Computed values

amorphous In-Ga-Zn oxide (In:Ga:Zn = 1:3:2), Ga atom (bonded to 4 O; 3.25 Å from the defect) (the 2nd highest in coupling of 3 such) at interstitial H (charge -1; as a hydroxyl; nearest metals Ga at 2.4 Å, Zn at 2.4 Å, In at 2.7 Å, Ga at 3.0 Å and Ga at 3.0 Å); HSE06 on r2SCAN geometries (remark: such values missed their lab check; a learned potential made the glass; metals trap two of the electrons, and in HSE06 such forms are almost never as stable as charge +1); gallium-71 quadrupolar coupling C_Q: 15.4 MHz
reaction NH3* + F* → NH2* + HF* on Al-terminated D023-ZrAl3(110); rev-vdW-DF2 (remark: this method missed its lab check; a lower minimum lies just before the saddle); reaction barrier referenced to the separately adsorbed reactants: 1.60 eV
hydroxyl-terminated α-Al2O3(0001) (15.3 μ-OH/nm²), band of the symmetric Mo-Cl stretch of Cl bonded to Mo (mixed with the motion of the slab's own bonds; one mode per cell) at the reacting site before the step O-MoCl4* + H2O → O-MoCl3(OH)* + HCl (earlier: MoCl5 binds at O-H and loses Cl as HCl), supercell cross-section 1.4 nm²; rev-vdW-DF2 (remark: such values missed their lab check in r2SCAN+rVV10; less sure, as it couples to atoms that were held); vibrational frequency in the harmonic approximation: 348 cm-1
isolated H2 molecule on a perfect, unsupported 1H-MoS2 monolayer; HSE06-D3(BJ) on r2SCAN+rVV10 geometries (remark: r2SCAN+rVV10 missed its lab check on the few such cases measured; one such state, which may not be the lowest); ΔE_diss for dissociative adsorption, negative if exothermic from the free gas: 2.71 eV
β-Si3N4(0001) slab terminated by 6.0 OH and 6.0 NH per square nanometer of surface, surface O atom (bonded to Si, and to Si of the adsorbate; accepting an H bond from N; level with the adsorbate-free surface's top heavy atom) beside intact adsorbed Si2Cl6, adsorption density 0.67 nm⁻²; HSE06 ΔSCF on r2SCAN+rVV10 geometries (remark: its lab check passed, but had no case like this; the surface is metastable, as it has a lower form; partly dissociated, with a bond stretched by over 18%; a bond of the surface opens); O 1s binding energy (referenced to the vacuum level of the adsorbate-free surface, calibrated to one measured line): 537.64 eV
hexagonal Ta2AlC (space group P63/mmc), Na diffusion via vacancies, substitutional on the Al site, paired with V_Al; RPBE on r2SCAN geometries (remark: the same calculation in r2SCAN missed its lab check); Q at fixed vacancy concentration: 0.91 eV
tin-doped InSb (F-43m) with a dopant concentration of 9.0×10²⁰ atoms/cm³ (6.25% of the indium replaced), periodically arranged neutral impurities, cell dimensions from r2SCAN+rVV10 for the undoped crystal, no spin-orbit interaction; r2SCAN (remark: not checked against measurements); rms electron–defect scattering matrix element of the dopant multiplied by supercell volume Ω, for q = 0.96 Å⁻¹ at 0.72 eV from the conduction band edge: 94 eV Å³
amorphous oxide with a metal composition of In:Ga:Zn = 5:1:6, In atom (with a share of the trapped electrons; neighbours O at 2.06, 2.13, 2.25 and 2.27 Å; nearest metal Zn at 3.18 Å; 1.96 Å from the defect) at an O vacancy with one H 3.2 Å away (charge -1; as H on metal; the missing O was bonded to 1 In, 1 Ga and 1 Zn; the metals nearest to the vacant site are In at 1.7 Å, In at 2.0 Å, In at 2.3 Å, Zn at 2.3 Å and Zn at 3.7 Å); r2SCAN ΔSCF (remark: not checked against measurements; a learned potential made the glass; the structure isn't a minimum in HSE06; metals trap two of the electrons, and in HSE06 such forms are almost never as stable as charge +1; without the cell's charged background, about 0.2 eV higher per unit of positive charge); In 3d binding energy relative to the average for indium in the defect-free film: -0.39 eV
the Σ35 (513)[11-2] symmetric tilt grain boundary in fcc Cu, pulled along its normal at 0 K with the lateral lattice held, 40-site bicrystal 4.4 Å across at its narrowest with boundaries 12 Å apart, 450 eV cutoff, strain counted from the clean bicrystal's length; r2SCAN (remark: not fully relaxed); maximum void radius under 27% tensile strain, atomic radii not subtracted: 3.0 Å; greatest lateral slip between neighboring atoms at 27% applied strain: 2.4 Å
(2×2) adatom and rest-atom reconstruction of bare Si(111), Ga atom (in C2H6Ga; bonded to 2 C, and to Si of the surface) of reacted GaMe3 (split into C2H6Ga (on Si) and CH3 (on Si)), adsorption density 0.65 nm⁻²; r2SCAN on r2SCAN+rVV10 geometries (remark: the real surface's full reconstruction is left out; other products may be lower); Q_Bader of Ga (ground state): 0.95 e; final-state Bader charge of Ga, including the core-hole charge: 0.86 e; increase in the adsorbate's Bader electron population with the core hole (an overestimate of the charge transfer): 0.74
ordered Hf0.5Zr0.5O2 (space group Pc), La substituting for Zr neighboring N substituting for O, polar orthorhombic phase, Hf and Zr in alternate (001) planes, charge +2, on the O site with 2 Hf at 2.04 to 2.13 Å and 1 Zr at 2.17 Å, atom: O with 1 N at 1.48 Å, 2 Hf at 2.11 to 2.78 Å and 1 Zr at 2.35 Å, 1.5 Å from the defect; PBEsol ΔSCF on r2SCAN geometries (remark: such values missed their lab check); oxygen 1s core-electron binding energy minus its value at the same site in the defect-free lattice: 2.57 eV; O 1s core-level binding energy shift relative to the average over O sites in the perfect crystal: 2.34 eV
polar orthorhombic (Pca21) HfO2 with Mg on 6.25% of the cation sites and compensating vacancies on 3.12% of the O sites, (111) film at +2% biaxial strain, one quasi-random Hf30Mg2O62 cell, uniform polarization reversal with the polar and spacer layers swapping roles; r2SCAN+rVV10; mean anion shift relative to the cation sublattice: 0.466 Å; path-averaged effective charge of an anion: -1.96 e
a-InGaO (In:Ga = 1:2), O atom (bonded to 2 In and 1 Ga at 1.88 to 2.16 Å), defect-free, melt-quenched sample 5; LAK on r2SCAN geometries (remark: such values missed their lab check; a learned potential made the glass); C_Q (e²qQ/h) of ¹⁷O: 3.97 MHz
zinc-blende BN, Be substituting for B neighboring interstitial H, lowest formation energy configuration for each q; DD-r2SCAN (remark: the pair may not be bound; not checked against measurements); minimum principal component of the elastic dipole tensor, charge state -2, Fermi level at the valence band maximum (positive for expansion): 15.8 eV; P2 (principal elastic dipole components ordered P1 ≤ P2 ≤ P3, positive = expansive), q = -2, EF = E_VBM: 19.4 eV; largest principal elastic dipole component, q = -2, Fermi level referenced to and set at the VBM (positive sign for lattice dilation): 25.6 eV
Ir (space group Fm-3m), cleavage through a sheet of interstitial H in the (111) plane, 15.63 H per nm² or 1 per primitive cell of the plane, neutral cell, cut between atomic planes 2.22 Å apart; r2SCAN; decohesion stress at 0.25 Å opening without atomic relaxation: 18.1 GPa; decohesion stress at 0.32 Å opening without atomic relaxation: 18.5 GPa; decohesion stress at 0.45 Å opening without atomic relaxation: 17.2 GPa; decohesion stress at 0.65 Å opening without atomic relaxation: 13.2 GPa; decohesion stress at 0.9 Å opening without atomic relaxation: 8.42 GPa; decohesion stress at 1.4 Å opening without atomic relaxation: 3.70 GPa
beta-Ga2O3 (010) (clean surface), surface Ga atom (bonded to 3 O, and to N of the adsorbate; 0.1 Å above the adsorbate-free surface's top heavy atom) beside reacted SiH(NMe2)3 (split into C4H12N2Si (on Ga and O), H (on Ga) and C2H6N (on Ga)), adsorption density 0.73 nm⁻²; r2SCAN ΔSCF on r2SCAN+rVV10 geometries (remark: its lab check passed, but had no case like this; the surface is metastable, as it has a lower form; its calibration, in a metal, may not carry over; other products may be lower); Ga 2p3/2 binding energy (referenced to the vacuum level of the adsorbate-free surface, calibrated to one measured line): 1122.74 eV